First-principles data

[HSE06] orthorhombic GaH4InNa2 [Amm2], under uniaxial strain of +1.6% in the [001] direction: lowest zone-center optical phonon frequency (negative if imaginary) = -42.36 cm^-1
[PET-OMat-S (machine-learned potential)] ScHfZr3 [Cm], +2.4% biaxial strain in the (001) plane, other dimensions held: lowest zone-center optical phonon frequency (negative if imaginary) = 80.84 cm^-1
[r2SCAN] orthorhombic ordered K0.75Rb0.25F [Cmmm]: lowest zone-center optical phonon frequency (negative if imaginary) = 72.27 cm^-1, average ε_∞ = 1.965, directionally averaged long-wavelength refractive index = 1.402
[PET-OMAD-S (machine-learned potential)] orthorhombic Al4As3Bi [Amm2]: lowest zone-center optical phonon frequency (negative if imaginary) = 34.70 cm^-1